HISS gives CoZrScSi2 (C2/m, No. 12) a D(E) averaged from about 0.4 eV below to about 0.4 eV above E_F of 0.308 states/eV per atom.
HSE06 predicts that a SrH2PbO2Br2(010) slab (Cm, No. 8) (10.1 Å thick film) has a calculated E_g of 4.32 eV.
r²SCAN gives a Mo5NbTa2(100) slab (I4/mmm, No. 139) (11.2 Å thick film) an E_surf of 2.94 J/m^2.
HSE06 predicts that boron-site aluminum (Al_B) in AgBC4N4 (P-43m, No. 215) (1-in-4 replacement) (remark: doubtful: it includes the strain energy of another functional's geometry) has a ΔE_sub of 0.05 eV.
PBEsol predicts that neutral neon at an interstitial site (Ne_i) in Zn2Ni3Ba (P6/mmm, No. 191) (calculated in a cell of 36 atoms) has a D(E) averaged from about 0.4 eV below to about 0.4 eV above E_F of 0.487 states/eV per atom.
r2SCAN+SOC gives tantalum-site lead (Pb_Ta) (next to 5 As, 3 P and 3 Ta) in MoTa3As4P4 (Cm, No. 8) (1-in-9 replacement) (remark: doubtful: it includes the strain energy of another functional's geometry) a ΔE_sub of 4.97 eV.
optB88-vdW predicts that an InPtRhSc(100) slab (I-4m2, No. 119) (12.8 Å thick film) has an E_vac − E_F of 4.21 eV.
PET-OMat-S (machine-learned potential) gives a NiTiHf2(110) slab (P4/mmm, No. 123) (11.0 Å thick film) an E_surf of 1.46 J/m^2.